Q: What does DFT-r2SCAN give for Ni2Sn2Sb in P21/m?
A: The volume-normalised absorption cross-section of a small spherical particle in water over 400–700 nm is 13 μm²/μm³ and the volume-normalised absorption cross-section of a small spherical particle in water over 700–1350 nm is 3.7 μm²/μm³.

Task: estimate the DFT-HSE06 result for TlBa2NpF8 in I-4m2.
Answer: calculated direct gap Eg^dir 3.33 eV